Crystal  Space group  System  Functional  Remark  Result
HgCdTe2  P-4m2  Li on Cd's site  hybrid DFT (HSE06)  -  transition level above valence band (0/-1) 0.02 eV; transition level below conduction band (0/-1) 0.70 eV
SnAsSe3  P63mc  -  r2SCAN+rVV10  -  calculated band gap with spin-orbit coupling 0.00 eV
Nb2CAs MAX phase  -  -  DFT (r2SCAN)  -  nearest neighbours (Nb–C) 2.23 Å; nearest neighbours (Nb–As) 2.67 Å
anatase (TiO2)  -  substitutional N on the O site  r2SCAN with HSE06 band edges  further charges may be stable  unpaired electrons (charge +3) 2; unpaired electrons (charge -1) 0.00